Computed values

compound  system  method  remark  minimum Cu-Cu bond length between adsorbate and surface [Å]  nearest surface Al distance from adsorbate Cu [Å]  nearest surface Al distance from adsorbate O [Å]  longest intra-adsorbate O-C bond length [Å]  maximum C-C bond length within the adsorbate [Å]  d(Cu–O) in the adsorbate [Å]
Cu(CF2C(O)CHC(CF3)O)(hfac) adsorbed on Al/Cu-terminated η2-CuAl(001) (axes b < c < a)  hfac: hexafluoroacetylacetonate  rev-vdW-DF2  some starts fell apart, so it may be short-lived  2.40  2.45  1.80  1.35  1.54  2.16